DFT results

PBEsol predicts that a neutral H monovacancy (V_H) (site 2 of 2) in monoclinic CaH2ZnSiO5 (Cc, monoclinic) (40 atoms per supercell, pure elements as reference) has a formation energy of 3.37 eV.

r²SCAN gives a neutral Bi-on-Pd antisite in Pt4Pd4Bi (I4/mmm) (27-atom cell, from the pure elements) a formation energy of 0.66 eV.

rev-vdW-DF2 predicts that a neutral H interstitial in Ba6RhSb2 (P31m) (27-atom cell, from the pure elements) (remark: doubtful: it includes the strain energy of another functional's geometry) has a formation energy of -0.66 eV.

HSE06 predicts that a neutral Ti-on-Al antisite (Ti_Al) (next to 2 Co and 6 Ni) in triclinic Al4Ni4CoTi (P1, triclinic) (30 atoms per supercell, pure elements as reference) (remark: doubtful: it includes the strain energy of another functional's geometry) has a formation energy of 0.48 eV.

HSE06 predicts that a neutral In-on-Cu antisite (In_Cu) (site 2 of 4) in triclinic In3Cu8Hf (P1, triclinic) (36 atoms per supercell, pure elements as reference) (remark: doubtful: it includes the strain energy of another functional's geometry) has a formation energy of 1.39 eV.

r2SCAN+rVV10 predicts that the neutral Fr self-interstitial (Fr_i) in hexagonal NiFrBr3 (P63/mmc, hexagonal) (30 atoms per supercell, pure elements as reference) (remark: doubtful: it includes the strain energy of another functional's geometry) has a formation energy of 0.36 eV.

vdW-DF-cx predicts that a neutral Al vacancy (site 3 of 5) in Ga3Al5PAs7 (Pm) (32-atom cell, from the pure elements) (remark: doubtful: it includes the strain energy of another functional's geometry) has a formation energy of 3.74 eV.

HSE06 gives a neutral Sc-on-Ga antisite (Sc_Ga) in trigonal Al2GaSc3N6 (P-3m1, trigonal) (48 atoms per supercell, pure elements as reference) (remark: doubtful: it includes the strain energy of another functional's geometry) a formation energy of -3.72 eV.

HSE06 gives a neutral As-on-P antisite (As_P) (site 2 of 2) in triclinic In7P2As4Sb (P1, triclinic) (42 atoms per supercell, pure elements as reference) (remark: doubtful: it includes the strain energy of another functional's geometry) a formation energy of -0.14 eV.

r²SCAN predicts that the neutral Hf self-interstitial (Hf_i) in triclinic Hf3Ge (P1, triclinic) (germanium-rich, 32 atoms/cell) has a formation energy of 4.83 eV.

MS0 predicts that a neutral Ga monovacancy (V_Ga) in trigonal GaBaGeH (P3m1, trigonal) (36 atoms per supercell, pure elements as reference) (remark: doubtful: it includes the strain energy of another functional's geometry) has a formation energy of 2.81 eV.

r²SCAN predicts that a neutral As-on-Ga antisite (As_Ga) (site 6 of 6) in monoclinic Ga6InAs6Sb (Cm, monoclinic) (42 atoms per supercell, pure elements as reference) has a formation energy of 2.10 eV.

LDA predicts that a neutral S monovacancy (V_S) in trigonal FeCsS2O8 (P-3, trigonal) (36 atoms per supercell, pure elements as reference) (remark: not the ground state; doubtful: it includes the strain energy of another functional's geometry) has a formation energy of 8.73 eV.

HSE06 predicts that a neutral Nb-on-Ta antisite (Nb_Ta) in orthorhombic Mo3Nb2Ta (Pmma, orthorhombic) (24 atoms per supercell, pure elements as reference) (remark: doubtful: it includes the strain energy of another functional's geometry) has a formation energy of 0.04 eV.

LDA gives a neutral Zn monovacancy (V_Zn) (site 1 of 2) in monoclinic Zn2SnCdO4 (Pm, monoclinic) (32 atoms per supercell, pure elements as reference) (remark: doubtful: it includes the strain energy of another functional's geometry) a formation energy of 3.90 eV.

r²SCAN predicts that a neutral Ge-on-Ti antisite in TiRuGe (Pnma) (24-atom cell, from the pure elements) has a formation energy of 2.73 eV.

r2SCAN+D3(BJ)+SOC gives a neutral Sn monovacancy (V_Sn) (next to 4 Au and 2 Cu) in monoclinic Sn6InCu3Au2 (Cm, monoclinic) (36 atoms per supercell, pure elements as reference) (remark: doubtful: it includes the strain energy of another functional's geometry) a formation energy of 1.17 eV.

PET-OMat-S (machine-learned potential) predicts that a neutral S monovacancy (V_S) (site 5 of 8) in monoclinic Zn2CdBeS4 (Cm, monoclinic) (32 atoms per supercell, pure elements as reference) has a formation energy of 2.40 eV.

r2SCAN+D3(BJ) gives a neutral Te monovacancy (V_Te) (site 8 of 8) in trigonal ordered Cd0.125Zn0.875Te (P3m1, trigonal) (48 atoms per supercell, pure elements as reference) (remark: doubtful: it includes the strain energy of another functional's geometry) a formation energy of 3.60 eV.

LDA predicts that a neutral Cu monovacancy (V_Cu) (6-fold site) in orthorhombic GaCu4Y (Cmmm, orthorhombic) (36 atoms per supercell, pure elements as reference) (remark: doubtful: it includes the strain energy of another functional's geometry) has a formation energy of 1.32 eV.

r²SCAN gives a neutral H interstitial defect (H_i) in trigonal Bi2Ti6N (P-3m1, trigonal) (27 atoms per supercell, pure elements as reference) a formation energy of -0.79 eV.

HSE06 gives a neutral Ge-on-Mo antisite (next to 2 Ti) in TiMo5Ge2 (P-4m2) (32-atom cell, from the pure elements) (remark: doubtful: it includes the strain energy of another functional's geometry) a formation energy of 1.76 eV.

HSE06 gives a neutral Xe interstitial in Ca2Ir3AuGe4 (P-4m2) (30-atom cell, from the pure elements) (remark: doubtful: it includes the strain energy of another functional's geometry) a formation energy of 7.01 eV.

optB88-vdW predicts that a neutral Mo monovacancy (V_Mo) (14-fold site) in trigonal Mo5Hf5Ge6 (P321, trigonal) (32 atoms per supercell, pure elements as reference) (remark: doubtful: it includes the strain energy of another functional's geometry) has a formation energy of 0.29 eV.